Simulation summary

r²SCAN with HSE06 band edges run on Ni2Si on Si(001), with segregated Al (remark: this method failed its lab check) finished: electron barrier = 0.58 eV, hole barrier = 0.54 eV
r²SCAN+rVV10 run on P31c Si3N4(10-10) on Fm-3m Ir(100), which rearranged (remark: this method missed its lab check) finished: static permittivity of the film's bulk crystal along the normal = 7.84, electronic permittivity of the film's bulk crystal along the normal = 4.07
r²SCAN with HSE06 band edges run on W5Si3 on an O-terminated diamond (001) substrate (remark: this method failed its lab check) finished: electron barrier = 2.94 eV, hole barrier = 2.35 eV
r²SCAN+rVV10 run on hexagonal Hf (10-11)/cubic MgO (100) interface (remark: this method failed a lab check: work of separation) finished: work of separation = 1.43 J/m²
r²SCAN with HSE06 band edges run on ZrGa on a Ge (110) substrate (remark: this method failed its lab check) finished: electron barrier = 0.59 eV, hole barrier = 0.07 eV
r²SCAN with HSE06 band edges run on largely disordered Ti3Cd/amorphous ZrO2, with 7 O/nm² at the interface (remark: a learned potential made the glass; doubtful) finished: hole barrier = 4.332 eV
r²SCAN+rVV10 with HSE06 band edges run on hexagonal Er (10-10) deposited on tetragonal Cu2ZnSnS4 (100) (remark: this method failed a lab check: a barrier's change between two metals on one substrate; 4f levels left out) finished: electron barrier = 0.26 eV, hole barrier = 1.07 eV
r²SCAN+rVV10 run on Fm-3m ZrO2(110) on F-43m AlAs(110) finished: work of separation = 1.25 J/m², shortest distance across = 1.74 Å, interface dipole = -2.50 eV
r²SCAN with hybrid band edges run on amorphous Mg0.8Ga0.2O1.1 on Si (remark: a learned potential made the glass; this method failed its lab check) finished: electron barrier = 0.791 eV, hole barrier = 3.429 eV
r²SCAN with HSE06 band edges run on BaGe on a GaAs (110) substrate (remark: this method failed its lab check) finished: electron barrier = 0.64 eV, hole barrier = 0.58 eV
DFT (r2SCAN) run on TiN on a 4H-SiC (000-1) substrate finished: interface energy = 1.00 J/m²
r²SCAN+rVV10 run on hexagonal NbN (10-10)/cubic ZrN (100) interface finished: work of separation = 2.25 J/m², shortest distance across = 2.24 Å, contact potential = 3.48 eV
r²SCAN+rVV10 run on orthorhombic BaTiO3 (010)/monoclinic La2Si2O7 (011) interface finished: work of separation = 1.09 J/m², shortest distance across = 2.33 Å, interface dipole = 1.71 eV
r²SCAN with HSE06's opening run on SiO2(amorphous)/HfO2(largely crystalline) with a layer of 50% Ca–50% Nb mixed oxide containing 3.6×10¹⁴ cations/cm² (remark: a learned potential made the glass; this method failed its lab check) finished: calculated slab gap = 4.455 eV
r²SCAN+rVV10 run on triclinic CaGe2O5 (010)/tetragonal BiOBr (001) interface finished: work of separation = 0.38 J/m², shortest distance across = 2.34 Å, interface dipole = -0.67 eV
r²SCAN+rVV10 run on cubic GaAs (110) on top of tetragonal AlInP2 (112) [zincblende (110)], lattice match 2 (remark: not checked against measurements) finished: valence offset (film less substrate) = 0.59 eV, conduction offset (film less substrate) = -0.29 eV [expt.: the interface of GaAs with In0.5Al0.5P: valence band offset = 0.62 eV (GaAs's edge is the higher), conduction band offset = 0.31 eV (In0.5Al0.5P's edge is the higher)]
r²SCAN+rVV10 run on Pb-terminated PbTiO3 (100)/Pt (111) interface finished: spacing = 2.43 Å
hybrid DFT (HSE06) run on interfacial Bi occupying an Ge-or-Si site in the NiSi0.5Ge0.5(010)/Si0.5Ge0.5(001) contact, 1.62×10¹⁴ per cm² (remark: an idealized interface; the same calculation in r2SCAN failed its lab check) finished: energy relative to the main interface site (in place of Ge, in the interior of Si0.5Ge0.5) = 1.03 eV, energy relative to the main interface site (in place of Ge, in the third atomic layer of Si0.5Ge0.5) = 0.37 eV, energy relative to the main interface site (in place of Ge, in the first atomic layer of Si0.5Ge0.5) = 0.00 eV, energy relative to the main interface site (in place of Ge, in the interior of NiSi0.5Ge0.5) = 0.96 eV
DFT (r2SCAN) run on magnesium sitting on gallium or indium sites where the In0.25Ga0.75N layer meets the underlying GaN(0001), 2.85×10¹⁴ per cm² finished: energy relative to the main interface site (in place of Ga, in the interior of GaN) = 0.10 eV, energy relative to the main interface site (in place of Ga, in the fifth atomic layer of GaN) = 0.10 eV, energy relative to the main interface site (in place of Ga, in the third atomic layer of GaN) = 0.08 eV, energy relative to the main interface site (in place of Ga, in the first atomic layer of GaN) = 0.00 eV, energy relative to the main interface site (in place of Ga, in the second atomic layer of In0.25Ga0.75N) = 0.05 eV, energy relative to the main interface site (in place of In, in the second atomic layer of In0.25Ga0.75N) = 0.00 eV
r²SCAN+rVV10 with HSE06 band edges run on monolayer ZrNI stacked on monolayer ZrNCl (remark: this method failed a lab check: barrier for holes) finished: hole barrier from the lower sheet into the upper = -2.060 eV
r²SCAN+rVV10 run on tetragonal AlInP2 (112) [zincblende (110)] on top of tetragonal CuInSe2 (110), lattice match 2 (remark: not checked against measurements) finished: valence offset (film less substrate) = -0.72 eV, conduction offset (film less substrate) = 1.07 eV
r²SCAN+rVV10 run on β-gallia-type Ga2O3 (010)/Ru (0001) interface (remark: the interface didn't stay intact) finished: spacing = 1.48 Å
r²SCAN+rVV10 run on tetragonal V5Si3 (100)/cubic RuAl (100) interface finished: work of separation = 6.17 J/m², shortest distance across = 2.12 Å, contact potential = -0.89 eV
DFT (r2SCAN) run on TiCu on a ZnO (0001) substrate finished: interface energy = -3.31 J/m²